Simulation summary

r²SCAN predicts that Cd2Hg2ZnSe5 (space group Cm) (+1.5% biaxial strain in the (001) plane) has a softest optical mode frequency at q = 0 (negative if unstable) of 22.08 1/cm.

PET-OMAD-S (machine-learned potential) predicts that LaZnGa2 intermetallic (space group R-3m, #166) has a softest optical mode frequency at q = 0 (negative if unstable) of 67.85 1/cm.

MACE-MPA-0 (machine-learned potential) gives V2W intermetallic (space group I4/mmm, #139) (lattice parameters set to Ta2W values) a softest optical mode frequency at q = 0 (negative if unstable) of 119.2 1/cm.

PET-OMat-S (machine-learned potential) gives VRuCo2 intermetallic (space group P4/mmm, #123) a softest optical mode frequency at q = 0 (negative if unstable) of 166.2 1/cm.

SevenNet-0 (machine-learned potential) gives TaRhNi4 intermetallic (space group F-43m, #216) ((001) biaxial strain, ε = -1.5%) a softest optical mode frequency at q = 0 (negative if unstable) of -31.38 1/cm.

GGA-PBEsol predicts that TiAgCu4 intermetallic (space group F-43m, #216) ([001], [110] shear strain component = +3%) has a softest optical mode frequency at q = 0 (negative if unstable) of 92.99 1/cm.

HSE predicts that Nb2CuC (space group R-3m) has a softest optical mode frequency at q = 0 (negative if unstable) of 104.9 1/cm.

SG4 predicts that B1 lead telluride (+1.2% uniaxial deformation along [111]) has a softest optical mode frequency at q = 0 (negative if unstable) of 48.67 1/cm.

HSE06+D3 gives zirconium disulfide (space group P63mc, #186) (+1% uniaxial deformation along [11-20]) a softest optical mode frequency at q = 0 (negative if unstable) of 16.33 1/cm.

GGA-PBEsol predicts that tin silicide (Sn3Si2) (space group Imm2, #44) (+1% uniaxial deformation along [010]) has a softest optical mode frequency at q = 0 (negative if unstable) of 35.42 1/cm.

r2SCAN+D3(BJ) predicts that Cr2 S3 Se1 (space group P3m1, #156) (pressurized to 2 GPa) has a softest optical mode frequency at q = 0 (negative if unstable) of 33.26 1/cm.

GGA-PBEsol predicts that magnesium lanthanum titanium oxide (MgLa2TiO6) (space group C2/m, #12) (+2.4% uniaxial deformation along [001]) has a softest optical mode frequency at q = 0 (negative if unstable) of 89.73 1/cm, a direction-averaged optical dielectric constant of 5.332 and a n_avg (long-wavelength limit, mean over directions) of 2.309.

GGA-PBEsol gives cesium rubidium iodide (CsRb3I8) (space group Cm, #8) a softest optical mode frequency at q = 0 (negative if unstable) of 14.86 1/cm.

PBE0-1/3 predicts that GaAlSSe2 (space group Cc) (-4.5% biaxial strain in the (001) plane) has a softest optical mode frequency at q = 0 (negative if unstable) of 66.86 1/cm.

rVV10 gives MnTe2 (space group P63/mmc) (remark: not the ground state) a softest optical mode frequency at q = 0 (negative if unstable) of 23.83 1/cm.

PET-OMAD-S (machine-learned potential) predicts that scandium indium aluminum nitride (ScInAlN3) (space group P-3m1, #164) has a softest optical mode frequency at q = 0 (negative if unstable) of 85.43 1/cm, an orientation-averaged phonon thermal conductivity at room temperature of 8.349 W/(m K), an in-plane (⊥ c) lattice thermal conductivity at room temperature of 8.783 W/(m K), a phonon thermal conductivity along the c-axis at room temperature of 7.479 W/(m K) and an isotopically pure lattice thermal conductivity κ_pure at room temperature, averaged over x, y and z of 8.353 W/(m K).